Calculated properties

Crystal & System & Theory & Remark & Result \\
\hline
clean monoclinic HfO$_2$(001) & ordered monolayer of the carboxylic acid C9H18O2 (R-COOH → RCOO* + H*, R = octyl, H* on a surface anion), grafting density 2.53 molecules/nm², 2 per simulation cell & rev-vdW-DF2 & not checked against measurements; includes a rearrangement of the surface & energy change per molecule on reaction of the gas with the uncoated surface (negative if energy is released) -3.22 eV; SAM formation energy per area vs the unfunctionalized surface and gas-phase precursor (favorable when negative) -8.1 eV/nm² \\
bare Cu(100) & ordered monolayer of the carboxylic acid C12H24O2 (R-COOH → RCOO* + ½ H2, R = undecyl), 4.51 molecules per nm², 2 per cell & rev-vdW-DF2 & not checked against measurements & energy change per molecule on reaction of the gas with the uncoated surface (negative if energy is released) -1.78 eV; SAM formation energy per area vs the unfunctionalized surface and gas-phase precursor (favorable when negative) -8.0 eV/nm²; work function of the unfunctionalized surface 4.81 eV \\
bare (101)-oriented anatase TiO$_2$ substrate & ordered monolayer of the thiol C2H6S (R-SH → RS* + H*, R = ethyl, H* on a surface anion), grafting density 5.17 molecules/nm², 2 per simulation cell & optB88-vdW on rev-vdW-DF2 geometries & not checked against measurements; protons moved, so the layer isn't quite the equation's product & energy change per molecule on reaction of the gas with the uncoated surface (negative if energy is released) -0.99 eV \\
clean monoclinic WO$_3$(001) & ordered monolayer of the carboxylic acid C7H6O2 (R-COOH → RCOO* + H*, R = phenyl, H* on a surface anion), grafting density 1.84 molecules/nm², 1 per simulation cell & optB88-vdW on rev-vdW-DF2 geometries & not checked against measurements; protons moved, so the layer isn't quite the equation's product & energy change per molecule on reaction of the gas with the uncoated surface (negative if energy is released) -1.58 eV \\